| Crystal | Space group | System | Theory | Remark | Result |
|---|---|---|---|---|---|
| OH-terminated α-cristobalite SiO₂(101) with 4.9 single Si-OH groups per nm² | - | gain peak (mostly the N-H stretch of hydrogen-bonded NH2 bonded to Mo) in the infrared difference spectrum (after less before, reacting groups only, field normal to the surface, 20 cm-1 line width) of the step O-MoOCl3* + NH3 → O-MoOCl2(NH2)* + HCl (earlier: MoOCl4 binds at O-H and loses Cl as HCl), 1.6 nm² cell | r2SCAN+rVV10 | such values missed their lab check in r2SCAN+rVV10; the product may have lower forms | ν̃_harm 3276 1/cm |
| pristine Mo(110) slab | - | band of the antisymmetric Mo-O stretch of O bonded to C and three Mo (one mode per cell) at the reacting site before the step OMe* → H2C=O* + H* (earlier: OMe is adsorbed alone), 1.1 nm² cell | PBEsol | such values missed their lab check in r2SCAN+rVV10 | ν̃_harm 321 1/cm |
| Ru(0001) surface with a (2×2) overlayer of O in hcp hollows at 0.25 ML coverage | - | band of the in-plane vibration of H bonded to three Ru (the higher in wavenumber of 2 such; 2 modes per cell) at the reacting site after the step H2 → H* + H* (H2 dissociates at a bond to H), 1.0 nm² cell | rev-vdW-DF2 | such values missed their lab check in r2SCAN+rVV10; the product may have lower forms | intensity-weighted ⟨ν̃_harm⟩ 775 1/cm |
| cubic yttrium sesquioxide | No. 206 | Hf_{Y}-Si_{Y} associate, charge -1, C1 symmetry, local vibrational mode: the highest of 2 found about its light atoms, mainly a stretch of O-Si | PBEsol at r2SCAN's lattice | its lab check passed, but had no case like this | ν_harm 714 1/cm |
| zinc-blende indium monophosphide | - | Be_{In}-P_{In} associate, charge -1, Cs symmetry, local vibrational mode: the 11th highest of 13 found about its light atoms, in a phonon gap | r2SCAN | its lab check passed, but had no case like this; further local modes may be missing; the cell may be too small | ν_harm 236 1/cm |
| pristine Ir(111) slab | - | band of the antisymmetric Si-C stretch of CH3 bonded to Si (mixed with the rock of CH3 bonded to Si; one mode per cell) at the reacting site after the step SiMe3* → SiMe2* + Me* (earlier: SiMe3(NMe2) dissociates at its bond to NMe2), 1.0 nm² cell | r2SCAN+rVV10 | such values missed their lab check in r2SCAN+rVV10; the product may have lower forms | ν̃_harm 660 1/cm; harmonic frequency with H replaced by D 522 1/cm |
| β-phase Si₃N₄ (0001) surface with areal densities of 6.0 NH₂/nm² and 6.0 NH/nm² | - | band of the skeletal bend at C bonded to O and Ru (mixed with the skeletal bend at Ru bonded to six C and N; 2 modes per cell) at the reacting site after the step Ru(dmbd)(CO)3 → Ru(dmbd)(CO)2* + CO (dmbd = 2,3-dimethylbutadiene), 1.5 nm² cell | rev-vdW-DF2 | such values missed their lab check in r2SCAN+rVV10; the product may have lower forms; less sure, as it couples to atoms that were held | intensity-weighted ⟨ν̃_harm⟩ 462 1/cm |
| Ga₂O₃(010) (β phase, clean surface) | - | band of the rock of CH3 bonded to N (mixed with the antisymmetric deformation of CH3 bonded to N; the highest in wavenumber of 3 such; one mode per cell) at the reacting site after the step SiMe3(NMe2) → SiMe3* + NMe2*, 1.4 nm² cell | rev-vdW-DF2 | such values missed their lab check in r2SCAN+rVV10; the product may have lower forms | ν̃_harm 1205 1/cm |
| wurtzite AlN | P63mc | Hf on Al's site next to interstitial H, charge 0, Cs symmetry, local vibrational mode: the 3rd highest of 3 | PBEsol at r2SCAN's lattice | - | ν_harm 1251 1/cm |
| bare Al(111) | - | band of the Al-Si stretch of Si bonded to Al and three C (mixed with the motion of the slab's own bonds; one mode per cell) at the reacting site after the step SiMe3(NMe2) → SiMe3* + NMe2*, 1.1 nm² cell | PBEsol | such values missed their lab check in r2SCAN+rVV10; the product may have lower forms | ν̃_harm 316 1/cm |
| H-terminated Si(100)-(2×1) (one H per dimer atom) | - | band of the C-C stretch of CH bonded to two C (mixed with the bend of CH bonded to two C; the 2nd highest in wavenumber of 4 such; one mode per cell) at the reacting site after the step Si-H* + SiPh(OMe)3 → Si-SiPh(OMe)2* + MeOH, 1.2 nm² cell | PBEsol | the product may have lower forms | ν̃_harm 1353 1/cm |
| wurtzite gallium mononitride | No. 186 | In_{Ga}-Beᵢ associate, charge +2, Cs symmetry, local vibrational mode: the highest of 5, mainly a stretch of N-Be | RPBE at r2SCAN's lattice | - | ν_harm 896 1/cm |
| aminated monoclinic HfO₂(001) with 3.8 bridging NH₂ and 3.8 bridging OH per square nanometre | - | band of the antisymmetric deformation of CH3 bonded to Si (6 modes per cell) at the reacting site after the step N-H* + SiMe3(NMe2) → N-SiMe3* + HNMe2, 1.1 nm² cell | r2SCAN+rVV10 | such values missed their lab check in r2SCAN+rVV10; the product may have lower forms | intensity-weighted ⟨ν̃_harm⟩ 1458 1/cm; harmonic frequency with H replaced by D 1052 1/cm |
| zircon (ZrSiO₄) | - | F_{O}-Hᵢ associate, charge 0, C1 symmetry, local vibrational mode: the highest of 4, mainly a stretch of Si-H | r2SCAN | - | ν_harm 2345 1/cm; ω_harm (defect H → D) 1686 1/cm; ω_harm (²⁸Si → ³⁰Si at one Si 1.46 Å from defect H) 2343 1/cm |
| 4H-carborundum | No. 186 | C_{Si}-C_{Si} associate, 4H polytype, charge +1, C1 symmetry, local vibrational mode: the highest of 5 | r2SCAN | may lie within the host's longitudinal optical band | ν_harm 1002 1/cm; harmonic vibrational frequency with carbon-13 substituted for both of the defect's carbon-12 atoms 982 1/cm |
| pristine W(110) slab | - | gain peak (mostly the C-H stretch of CH3 bonded to Si and W) in the infrared difference spectrum (after less before, reacting groups only, field normal to the surface, 20 cm-1 line width) of the step SiMe3(NMe2) → SiMe3* + NMe2*, 1.1 nm² cell | r2SCAN+rVV10 | such values missed their lab check in r2SCAN+rVV10; the product may have lower forms | ν̃_harm 3024 1/cm |